Simulation summary

HSE06 on r2SCAN geometries run on amorphous InGaZnO4 with a low mass density of 4.75 g cm⁻³, O atom (bonded to 2 Ga and 1 Zn; 2.78 Å from the defect) at interstitial H (charge -1; as H on metal; nearest metals Ga at 1.6 Å, Zn at 2.1 Å, Ga at 3.2 Å, Zn at 3.4 Å and In at 3.7 Å) (remark: such values missed their lab check; a learned potential made the glass; usually not the lowest form at this charge) finished: quadrupole coupling C_Q of ¹⁷O = 4.80 MHz
r2SCAN meta-GGA run on amorphous InGaZnO_x (In/Ga/Zn molar ratio 3/1/2), O atom (bonded to 1 Ga and 2 Zn at 1.86 to 1.94 Å), pristine, quenched model 5 (remark: such values missed their lab check; a learned potential made the glass) finished: quadrupole coupling C_Q of ¹⁷O = 5.07 MHz, field-gradient asymmetry η = 0.53
LAK on r2SCAN geometries run on In2O3 with an amorphous structure, O atom (bonded to 4 In; 3.59 Å from the defect) at an O vacancy holding one H (charge -1; as H on metal; the missing O was bonded to 3 In; nearest metals In at 1.4 Å, In at 1.9 Å, In at 2.3 Å, In at 3.1 Å and In at 3.8 Å) (remark: such values missed their lab check; a learned potential made the glass; metals trap two of the electrons, and in HSE06 such forms are almost never as stable as charge +1) finished: quadrupole coupling C_Q of ¹⁷O = 2.34 MHz
LAK on r2SCAN geometries run on amorphous InGaZnO_x (In/Ga/Zn molar ratio 4/2/3), O atom (bonded to 1 In and 2 Ga; 3.77 Å from the defect) at an O vacancy holding two H (charge +2; as one H on metal and a hydroxyl; the missing O was bonded to 3 In; nearest metals In at 2.0 Å, In at 2.2 Å, In at 2.2 Å, Ga at 3.0 Å and Zn at 3.1 Å) (remark: such values missed their lab check; a learned potential made the glass) finished: quadrupole coupling C_Q of ¹⁷O = 4.37 MHz
LAK on r2SCAN geometries run on amorphous InGaZnO_x (In/Ga/Zn molar ratio 5/1/3), O atom (bonded to 2 In and 1 Ga; 3.26 Å from the defect) at interstitial H (charge +1; as a hydroxyl; nearest metals Zn at 2.4 Å, In at 2.6 Å, Ga at 2.6 Å, In at 2.8 Å and In at 3.1 Å) (remark: such values missed their lab check; a learned potential made the glass) finished: quadrupole coupling C_Q of ¹⁷O = 4.09 MHz
LAK on r2SCAN geometries run on amorphous InGaZnO_x (In/Ga/Zn molar ratio 4/1/1), O atom (bonded to 4 In at 2.05 to 2.25 Å), pristine, quenched model 4 (remark: such values missed their lab check; a learned potential made the glass) finished: quadrupole coupling C_Q of ¹⁷O = -1.92 MHz
LAK on r2SCAN geometries run on amorphous InGaZnO_x (In/Ga/Zn molar ratio 2/1/1), O atom (bonded to 3 In; 3.22 Å from the defect) at interstitial H (charge +1; as a hydroxyl; nearest metals Zn at 2.5 Å, In at 2.7 Å, In at 2.8 Å, In at 3.2 Å and In at 3.2 Å) (remark: such values missed their lab check; a learned potential made the glass) finished: quadrupole coupling C_Q of ¹⁷O = 5.70 MHz
HSE06 on r2SCAN geometries run on amorphous InGaZnO_x (In/Ga/Zn molar ratio 3/1/1), O atom (bonded to 3 In and 1 Ga; 2.52 Å from the defect) at interstitial H (charge +1; as a hydroxyl; nearest metals In at 2.5 Å, Ga at 2.6 Å, In at 2.7 Å, In at 2.7 Å and In at 2.8 Å) (remark: such values missed their lab check; a learned potential made the glass) finished: quadrupole coupling C_Q of ¹⁷O = -3.16 MHz